Simulation summary

| Crystal | Space group | Functional | Density of states N(E) averaged over approximately EF ± 0.2 eV [states/eV per atom] | avg. Fermi velocity vF [10⁵ m/s] | Directionally averaged bare plasma frequency [eV] | Orientationally averaged ρλ figure of merit [10⁻¹⁶ Ω m²] |
|---|---|---|---|---|---|---|
| Zr2TiN | Immm | DFT (r2SCAN) | 0.653 | 3.138 | 3.520 | 15.80 |